Computed values

r²SCAN predicts that W₂V₉ (C2/m) has a N(E) within ~0.4 eV of EF of 1.345 states/eV per atom. r²SCAN+SOC predicts that PdNb₂Si₂ (100) (P4/mbm) (9.6 Å film) has an electron work function of 3.81 eV.